{"compound": "Sr4Br7Cl", "space_group": "Pm, no. 6", "method": "HSE06", "formation energy [eV per atom]": -2.42}
{"compound": "MoRh2Al3", "space_group": "P4/mmm, no. 123", "method": "optPBE-vdW", "formation energy [eV per atom]": -0.70}
{"compound": "Ba2P", "space_group": "Fm-3m, no. 225", "method": "PET-OMAD-S (machine-learned potential)", "formation energy [eV per atom]": -0.77}
{"compound": "WRu2Zn", "space_group": "Fm-3m, no. 225", "method": "PET-OMAD-S (machine-learned potential)", "formation energy [eV per atom]": -0.09}
{"compound": "Ni2GeSi", "space_group": "Pmc21, no. 26", "method": "r²SCAN", "formation energy [eV per atom]": -0.35}
{"compound": "W3Mo3Al2C4", "space_group": "P-3m1, no. 164", "method": "PET-OMat-S (machine-learned potential)", "formation energy [eV per atom]": -0.02}
{"compound": "SrIn5", "space_group": "P6/mmm, no. 191", "method": "AM05", "remark": "doubtful: it includes the strain energy of another functional's geometry", "formation energy [eV per atom]": -0.24}
{"compound": "CuHf2As3", "space_group": "P-4m2, no. 115", "method": "rev-vdW-DF2", "formation energy [eV per atom]": -0.72}